First-principles data

crystal, symmetry, case, functional, result
Ge1 Ni2 Si1, "Pmn2_1, no. 31", "(101) slab, outermost layer Ge, subsurface Ni", r2SCAN, E_vac − EF 4.76 eV
Ba1 Fe1 K1 O3, "Cmce, no. 64", "(010) slab, outermost layer K, subsurface O", r2SCAN+U, mean tensile surface stress (τ11 + τ22)/2 0.9 N/m